| formula | symmetry | functional | resistivity at 300 K with current parallel to a [μΩ cm] | resistivity parallel to c at 300 K [μΩ cm] |
|---|---|---|---|---|
| Ni₂AuGe₄ | #166 | PBEsol with spin–orbit coupling | 11 | 26 |
| Ti15Si9C | P63mc | PBEsol | 130 | 54 |
| ZrTi₂Ga₄ | #139 | r2SCAN | 50 | 22 |
| Nb₁₀Ge₇ | #162 | r2SCAN | 83 | 92 |